DFT results

Mo2O3 [R-3c, #167], u: 4.6, j: 0.75, double counting: following, kelvin: 600 by PBEsol+DMFT at 600 K with U = 4.6 eV and J = 0.75 eV, paramagnetic -> paramagnet's gap by DMFT 1.2 eV, paramagnet's largest lasting local moment along one axis by DMFT 2.7 μB, largest instantaneous local moment along one axis by DMFT 2.89 μB
AgRhF6 [P-1, #2], transition: Curie by PBE force theorem, mean field -> mean-field Curie temperature by the force theorem 118 K